Computed values

Within DFT-r2SCAN, In3VO6 (Ia-3) is found to have a G-modulus of 70 GPa and a Young's modulus of elasticity of 185 GPa.
CuMg15S16 (I4/mmm) was studied in r²SCANh, where its site magnetic moment (max.) equals 0.49 μB, its saturation magnetic polarisation Js equals 0.00 T and its energy gain of the FM state over the most stable alternative spin configuration equals -1 meV per magnetic atom.
The (113) surface of HfW15B16 (hafnium tungsten boride) (C2, #5) was studied in DFT-r2SCAN, where its surface energy per unit area equals 2.46 J/m².
Within DFT-r2SCAN, the intermetallic GdIn(110) surface (P4/mmm, #123) (remark: on (110), C next to Gd, H to Gd and In) is found to have an adsorption energy ΔE_ads of CH4 dissociated into neighboring fragments, calculated with r2SCAN of 0.33 eV.
Within DFT-r2SCAN, LaGe2 (lanthanum germanide) (Cmmm, #65) is found to have a magnetization M of 0.00 μB/atom.
Within DFT-HSE06, double perovskite LiLa2TaO6 is found to have a calculated energy band gap of 5.64 eV.
Within DFT-r2SCAN, BaGa2SiSe6 (P1) is found to have a calculated density of 4.80 g/cc, an energy relative to the most stable decomposition products of 2 meV per atom and an atomization energy per atom of 3.81 eV/atom. In experiments on BaGa2SiSe6 (trigonal, R3), the density is 4.984 g/cm³ (X-ray density).
Pr2BiTe (praseodymium bismuth telluride) (I41/amd, #141) was studied in r²SCAN+rVV10 (remark: 4f moments left out), where its magnetization M equals 0.00 μB/atom.